CoMg3Pd2Sn3 (P-62m, No. 189); DFT (r2SCAN); N_3d(E_F) of Co in states/(eV·Co atom) 0.82; N_4d(E_F) of Pd in states/(eV·Pd atom) 0.12; N_5s(E_F) of Sn in states/(eV·Sn atom) 0.051; N_5p(E_F) of Sn in states/(eV·Sn atom) 0.33
Pd9Ta2Zr (I4/mmm, No. 139); DFT (r2SCAN); N_4d(E_F) of Zr in states/(eV·Zr atom) 0.51; N_5d(E_F) of Ta in states/(eV·Ta atom) 0.58; N_4d(E_F) of Pd in states/(eV·Pd atom) 0.12
Au2Mg6Pt (P-62m, No. 189); DFT (r2SCAN); N_5d(E_F) of Pt in states/(eV·Pt atom) 0.12; N_5d(E_F) of Au in states/(eV·Au atom) 0.035
AuCrSn4 (P4/mcc, No. 124); DFT (r2SCAN); N_3d(E_F) of Cr in states/(eV·Cr atom) 0.66; N_5d(E_F) of Au in states/(eV·Au atom) 0.070; N_5s(E_F) of Sn in states/(eV·Sn atom) 0.070; N_5p(E_F) of Sn in states/(eV·Sn atom) 0.29
CoHf2Mn (Fm-3m, No. 225); DFT (r2SCAN); N_5d(E_F) of Hf in states/(eV·Hf atom) 0.23; N_3d(E_F) of Mn in states/(eV·Mn atom) 0.47; N_3d(E_F) of Co in states/(eV·Co atom) 0.17
GaLa3P (C2/m, No. 12); r2SCAN+rVV10; N_5d(E_F) of La in states/(eV·La atom) 0.79; N_4f(E_F) of La in states/(eV·La atom) 0.071; N_4s(E_F) of Ga in states/(eV·Ga atom) 0.015; N_4p(E_F) of Ga in states/(eV·Ga atom) 0.54; N_3p(E_F) of P in states/(eV·P atom) 0.11
B2Co3Sr (P6/mmm, No. 191); DFT (r2SCAN); N_4d(E_F) of Sr in states/(eV·Sr atom) 0.19; N_3d(E_F) of Co in states/(eV·Co atom) 0.43; N_2p(E_F) of B in states/(eV·B atom) 0.15
HfCu2Zn2 (Pmmn); DFT (r2SCAN); N_5d(E_F) of Hf in states/(eV·Hf atom) 1.00; N_3d(E_F) of Cu in states/(eV·Cu atom) 0.11; N_3d(E_F) of Zn in states/(eV·Zn atom) 0.011
Ba4BiIn (C2/c, No. 15); DFT (r2SCAN); N_5d(E_F) of Ba in states/(eV·Ba atom) 0.33; N_5s(E_F) of In in states/(eV·In atom) 0.025; N_5p(E_F) of In in states/(eV·In atom) 0.53; N_6s(E_F) of Bi in states/(eV·Bi atom) 0.013; N_6p(E_F) of Bi in states/(eV·Bi atom) 0.082
Sc3Rh2 (P4/mmm); DFT (r2SCAN); N_3d(E_F) of Sc in states/(eV·Sc atom) 0.45; N_4d(E_F) of Rh in states/(eV·Rh atom) 0.25
CuFeHf4 (P4/mmm, No. 123); DFT (r2SCAN); N_5d(E_F) of Hf in states/(eV·Hf atom) 0.66; N_3d(E_F) of Fe in states/(eV·Fe atom) 0.66; N_3d(E_F) of Cu in states/(eV·Cu atom) 0.083
FeNi12Sb3 (P4/mmm, No. 123); DFT (r2SCAN); N_3d(E_F) of Fe in states/(eV·Fe atom) 0.41; N_3d(E_F) of Ni in states/(eV·Ni atom) 0.94; N_5s(E_F) of Sb in states/(eV·Sb atom) 0.023; N_5p(E_F) of Sb in states/(eV·Sb atom) 0.51
Au10Ca5Cd2 (Cmce, No. 64); DFT (r2SCAN); N_3d(E_F) of Ca in states/(eV·Ca atom) 0.22; N_5d(E_F) of Au in states/(eV·Au atom) 0.029; N_4d(E_F) of Cd in states/(eV·Cd atom) 0.003
HfZr3C4 (Pm-3m); DFT (r2SCAN); N_5d(E_F) of Hf in states/(eV·Hf atom) 0.073; N_4d(E_F) of Zr in states/(eV·Zr atom) 0.078; N_2p(E_F) of C in states/(eV·C atom) 0.16
FeCoGe4 (Cmmm); DFT (r2SCAN); N_3d(E_F) of Fe in states/(eV·Fe atom) 0.45; N_3d(E_F) of Co in states/(eV·Co atom) 0.21; N_4s(E_F) of Ge in states/(eV·Ge atom) 0.018; N_4p(E_F) of Ge in states/(eV·Ge atom) 0.11
Cu2InTe3 (Cc, No. 9); r2SCAN+rVV10; N_3d(E_F) of Cu in states/(eV·Cu atom) 0.34; N_5s(E_F) of In in states/(eV·In atom) 0.013; N_5p(E_F) of In in states/(eV·In atom) 0.066; N_5s(E_F) of Te in states/(eV·Te atom) 0.010; N_5p(E_F) of Te in states/(eV·Te atom) 0.51